When the reaction Ru(EtCp)(NC4H4) → C11H12NRu* + H* (by C-H scission, on the surface's metal atoms; Ru(EtCp)(NC4H4) = (ethylcyclopentadienyl)(pyrrolyl)ruthenium) at a full inhibitor layer of bis(dimethylamino)dimethylsilane (bound by SiMe2(NMe2)2 → SiC4H12N* + C2H6N*; 1.1 per nm²) on bare TiN(100) (1.78 nm² cell) is calculated with r²SCAN+rVV10 (remark: an unconfirmed saddle), the q_Bader of the reacting Ti atom at the transition state is 1.87 e, the q_Bader of the reacting C atom at the transition state is 0.14 e and the q_Bader of the reacting H atom at the transition state is -0.28 e.
When the reaction Co(CO)2* + H2 → CoH(CO)2* + H* (with that H on an atom that held the fragment) on amorphous Al2O3 with 7.2 OH per nm², carrying the product of O-H* + CoCp(CO)2 → O-Co(CO)2* + CpH (1.11 nm² cell) is calculated with r²SCAN+rVV10 (remark: not checked against measurements; one patch of a glass that a learned potential made; the slab has a lower form), the reaction barrier from the adsorbed state is 0.88 eV, the transition-state energy referenced to the reactants at infinite separation is 0.77 eV and the reaction energy from the separated reactants to the adsorbed products is 0.30 eV.
We ran transition-state theory on rev-vdW-DF2//r²SCAN+rVV10 on HfCl4 adsorbed on a full inhibitor layer of methanesulfonic acid (bound by MeSO3H → CH3SO3* + ½ H2; 5.4 per nm²) on Cu(111) (clean surface) (cell footprint 1.48 nm²) (remark: not checked against measurements; the reference layer relaxed to a lower form; with estimated vibrations) and found that its log10 k_des (k_des in s⁻¹) for desorption of the intact molecule at 250 °C is 8.7 and its log10 k_des (k_des in s⁻¹) for desorption of the intact molecule at 350 °C is 10.0.
When the reaction C4H9S* → C4H8 + SH* at a full inhibitor layer of butanethiol (bound by BuSH → C4H9S* + ½ H2; 5.7 per nm²) on Ir(111) (clean surface) (cell footprint 1.59 nm²) is calculated with transition-state theory on optB88-vdW//r²SCAN+rVV10 (remark: r2SCAN+rVV10 missed its lab check on layers' densities and losses; a structure isn't fully relaxed; with estimated vibrations), the Arrhenius E_a,fwd at 250 °C is 1.48 eV, the log10 of the forward rate coefficient in s⁻¹ at 250 °C is -1.1 and the log10 k_r (reverse reaction, k_r in s⁻¹) at 250 °C is 6.0.